W_Ga point defect close to the interface of amorphous Al2O3 on amorphous InGa3Zn2O8, 0.6 Å deep in the a-InGa3Zn2O8 layer measured from interface 1, bonded to 4 O
functional: DFT-r2SCAN
remark: one site in one model; one charge is only metastable; the glass itself may hold the carrier; includes a wider rearrangement of the stack; not converged with the cell's size
thermodynamic charge-state transition energy (+2/+1) measured from the valence band top of amorphous InGa3Zn2O8: 2.17 eV

O-deficient site (V_O) with added N close to the a-HfO2/a-InGa3Zn2O8 interface, 1.4 angstroms inside the InGa3Zn2O8 (amorphous) from interface 1
functional: DFT-r2SCAN
remark: one site in one model; the glass itself may hold the carrier; the passivant doesn't stay bonded at the defect; the defect moves or rebonds away from this site; a nearby site is lower; a lower state of another sort isn't counted; includes a wider rearrangement of the stack; an unsure charge correction; its depth differs with its charge; the same calculation in HSE06 missed its lab check
thermodynamic charge-state transition energy (+4/+3) measured from the valence band top of amorphous InGa3Zn2O8: 1.69 eV